{"formula": "Si(111) surface with each topmost Si atom capped by a single CH3", "case": "etch step (*Si)3Si(CH3) + H2O(g) + H2O(g) → (*Si)3Si(OH) + CH4(g) + H2O(g) (H2O replacing CH3, with a second H2O as the proton's relay), A_cell = 1.15 nm²", "xc": "transition-state theory on HSE06-D3(BJ)//r²SCAN+rVV10 with a ωB97M-V cluster correction", "remark": "r2SCAN+rVV10 missed its lab check on barriers", "log10 of the elementary-step rate constant in s⁻¹ from the adsorbed state at T = 25 °C": -49.3, "log10 of the elementary-step rate constant in s⁻¹ from the adsorbed state at T = 250 °C": -24.7, "log10 of the elementary-step rate constant in s⁻¹ from the adsorbed state at T = 600 °C": -11.8}
{"formula": "OH-terminated α-cristobalite SiO2(101), 4.9 single SiOH/nm²", "case": "reaction O-WF5* + AlHMe2 → O-WHF4* + AlMe2F (ligand swap with a co-reactant; following O-H* + WF6 → O-WF5* + HF; the grafted W is bonded to one O of the surface), in-plane supercell area 1.63 nm²", "xc": "transition-state theory on RPBE//r²SCAN+rVV10", "remark": "not checked against measurements; the products lie above the transition state", "log10 k_ads→TS (k in s⁻¹) at 400 °C": 5.9}
{"formula": "otherwise H-covered Si(001) with a (2×1) reconstruction", "case": "reaction SiH2Cl* → SiH* + HCl(g) (elimination from an adsorbed fragment; the group's Cl leaves with one of its own H atoms) at the two atoms of one dimer (Ge-SiH2Cl and Ge-H), in-plane supercell area 2.36 nm²", "xc": "transition-state theory on r²SCAN+rVV10", "remark": "not checked against measurements", "log10 of the rate coefficient in s⁻¹ for crossing the barrier from the path's starting point at 400 °C": -7.7, "log10 of the rate coefficient in s⁻¹ for crossing the barrier from the path's starting point at 600 °C": -2.7, "log10 of the rate coefficient in s⁻¹ for crossing the barrier from the path's starting point at 800 °C": 0.4, "log10 of the rate coefficient in s⁻¹ for crossing the barrier from the path's starting point at 1000 °C": 2.5}